formula & symmetry & system & theory & remark & result \\
\hline
interstitial hydrogen in amorphous indium scandium oxide (In:Sc = 5:1) & - & per-site values, averaged & HSE06 (relaxed in HSE06) & a learned potential made the glass; not checked against measurements; some of its traps are shallow in r2SCAN, and may ionise in a larger cell & energy as a hydroxyl beside two trapped electrons less that as a hydride (charge -1) -0.42 eV \\
beta-gallium(III) oxide & #12 & substitutional Os impurity at the Ga site (OsGa), charge +2, spin 3/2, on the Ga site with 6 O at a mean 2.00 Å, about Cs symmetry, nucleus: Ga with 4 O at 1.81 to 1.93 Å, 3.47 Å from the atom with the most spin, mean of 2 alike & r²SCAN on HSE06 geometries & the isotropic part lacks core polarization; in a test radical the isotropic part was over 25% off the all-electron value & isotropic ⁶⁹Ga hyperfine coupling a 8.95 MHz; axial ⁶⁹Ga hyperfine coupling b (A∥ = a + 2b) 0.99 MHz \\
a-SiO2 with 4.1 OH/nm² & - & etch step (*O)3Si(OH) + HF(g) → (*O)3SiF + H2O(g) (HF replacing OH), initial Si site coordination: 4 O at 1.60/1.63/1.64/1.64 Å, A_cell = 1.45 nm² & r²SCAN+rVV10 & this method missed its lab check on barriers; one patch of a glass that a learned potential made; one site of one small amorphous model; the surface is metastable, as it has a lower form & activation barrier (from the adsorbed state) 1.31 eV \\
reconstructed amorphous Al2O3 with F & - & recoil ejection of Al from the surface, surface-normal outward recoil, Er = 20.64 eV, Al with 3 Al-O / 1 Al-F bonds to the surface, 2.74 Å below the topmost atom, lateral cell 1.11 nm², 0 K, one trajectory & r²SCAN molecular dynamics & a learned potential made the glass & force pulling the Al back (at 40.81 fs) 1.65 eV/Å; force pulling the Al back (at 48.31 fs) 1.28 eV/Å; force pulling the Al back (at 57.94 fs) 0.92 eV/Å; force pulling the Al back (at 68.18 fs) 0.76 eV/Å \\
cubic boron nitride & - & defect pair of a substitutional Si impurity at the B site and a missing N atom (SiB–VN), lowest formation energy configuration for each q & r2SCAN meta-GGA & not checked against measurements & relaxation volume (charge 0) 3.2 Å³; slope of the formation energy with tensile biaxial strain in the (001) plane (charge 0) -124 meV/%; slope of the formation energy with tensile strain under uniaxial stress along [110] (charge 0, minimum over orientations) -167 meV/%; slope of the formation energy with tensile strain under uniaxial stress along [110] (charge 0, maximum over orientations) 42 meV/% \\
Ta4N5 & #87 & F bound to the N vacancy, most favorable of the nonequivalent N sites, F surrounded by 4 Ta and 12 N, counting the cost of creating the vacancy, F supplied by HF with H2 evolution, N chemical potential from its elemental phase & r2SCAN meta-GGA & not checked against measurements & solution energy (without zero-point energy) 2.49 eV; solution energy (with zero-point energy) 2.42 eV \\
amorphous oxide with a metal composition of In:Ga:Zn = 2:1:2 & - & O atom (bonded to 2 In and 1 Zn; 2.79 Å from the defect) at an O vacancy holding one H (charge +1; as H on metal; the missing O was bonded to 1 In, 1 Ga and 1 Zn; nearest metals Ga at 1.7 Å, In at 2.3 Å, Zn at 2.4 Å, In at 3.3 Å and Zn at 3.3 Å) & HSE06 on r²SCAN geometries & such values missed their lab check; a learned potential made the glass & quadrupole coupling C_Q of ¹⁷O 5.74 MHz \\
AlN (aluminum nitride) & #186 & Ti substituting for Al at a c-type threading screw dislocation (TSD), b = [0001], line direction [0001], lowest-energy core found, one defect every 10.0 Å along the line & r2SCAN meta-GGA & not checked against measurements & transition level above the bulk valence band (+1/0, at the core) 2.39 eV; transition level above the bulk valence band (0/-1, at the core) 2.68 eV; transition level above the bulk valence band (+1/0, in the bulk) 3.23 eV; transition level above the bulk valence band (0/-1, in the bulk) 4.37 eV \\
monoclinic hafnia & - & defect pair of a substitutional W impurity at the Hf site and a H interstitial defect (W_Hf–H_i), net spin moment: 1 μB for charge -2, 0 μB for charge -3 & DD-r²SCAN & the host also self-traps holes; such values missed their lab check & vertical emission energy if radiative (hole capture at charge -3) 4.82 eV \\
NiCp(NO) adsorbed on Al/Ni-terminated NiAl(110) precovered with 2.1 CH3CH(CH2)CH3 per nm² & - & slab cell with a surface area of 0.94 nm² & RPBE//rev-vdW-DF2 & the same calculation in rev-vdW-DF2 missed its lab check on clean surfaces & adsorption energy (negative if bound) -0.25 eV; change in adsorption energy from the clean surface (positive if weaker) 0.32 eV \\
rearranged form of amorphous InGaZnO4 with OH, then modified (OH replaced by Br: 3.4 per nm²) & - & recoil ejection of Zn from the surface, kick along the outward normal to the Zn atom, which has 3 Zn-O and 1 Zn-Br bonds to the surface and lies 1.80 Å below the highest atom, 1.16 nm² cell at 0 K, one trajectory after a recoil of 13.34 eV & r²SCAN molecular dynamics & a learned potential made the glass & gain in potential energy (at 8.54 fs) 0.81 eV; gain in potential energy (at 17.52 fs) 2.31 eV; gain in potential energy (at 26.52 fs) 2.33 eV; gain in potential energy (at 37.02 fs) 2.42 eV; gain in potential energy (at 47.52 fs) 3.78 eV; gain in potential energy (at 59.52 fs) 5.41 eV \\
cubic Sc2O3 & Ia-3 & interstitial Au & DD-RSH-CAM & a lower state may be missing; spin-orbit coupling matters here, and is left out; less sure for a partly filled d or f shell; the host's gap may be too wide; this method missed its lab check & transition level above valence band (+3/+2) 1.82 eV; transition level below conduction band (+3/+2) 5.46 eV; transition level above valence band (+2/+1) 2.27 eV; transition level below conduction band (+2/+1) 5.00 eV; transition level above valence band (+1/-1) 4.75 eV; transition level below conduction band (+1/-1) 2.53 eV \\
As in place of Si at the coincidence heterointerface of tetragonal MoSi2(110) and N-terminated 2H (wurtzite) AlN(000-1) & - & 1 solute per 0.71 nm², 4:9 surface unit cell match, twist angle 0.1°, AlN strain -2.8% and -3.1% & GGA-PBEsol & the same calculation in r2SCAN missed its lab check; an idealized interface, with no sites tried inside the AlN; the conductor would break within itself first; the fracture surfaces are metastable; includes a transfer of charge that parted faces wouldn't have & Rice-Wang change in the work of separation per solute atom (negative if embrittling) (solute on the AlN fracture surface) -3.62 eV \\
second intermediate along the pathway by which H3PO4 breaks the Ge–O bond of Ge(OGeH3)(OH)2-OGeH3 (a cluster representing GeO2) in water & - & 3 further explicit waters, etchant at 1 mol/L, associative path; at this point: adduct & ωB97M-V/SMD//B3LYP-D4 & - & Ge-O Wiberg bond order (bond to the leaving group) 0.44; intrinsic atomic orbital charge on the central Ge 1.73 e; intrinsic atomic orbital charge on the leaving O -0.77 e \\
a-InZnO (In:Zn = 5:1) & - & O atom (bonded to 2 In and 1 Zn; 3.52 Å from the defect) at an O vacancy (charge +2; the missing O was bonded to 3 In and 1 Zn; nearest metals Zn at 1.3 Å, In at 2.3 Å, In at 2.4 Å, In at 2.9 Å and Zn at 3.2 Å) & r2SCAN meta-GGA & such values missed their lab check; a learned potential made the glass; includes a lasting rearrangement of the glass & quadrupole coupling C_Q of ¹⁷O -4.29 MHz; field-gradient asymmetry η 0.74 \\
OSG network (SiCOH) of composition Si32C16O48H32 whose bridging units are 25% CH2 & - & reaction Si-C + HBr → Si-Br + H-C of one molecule with one Si-C bond, at a typical Si–C linkage of 1.84 Å, target Si bonded to 3 O and 1 C, leaving C to 2 H and 2 Si, with Si–C–X angles of 110°, 110° and 110° & PBE0-D3(BJ) on r²SCAN+rVV10 geometries & the same calculation in r2SCAN+rVV10 missed its lab check on reaction energies; the glass is a bond-switching model & reaction energy (from the free gas and the empty glass, negative if favourable) 0.39 eV \\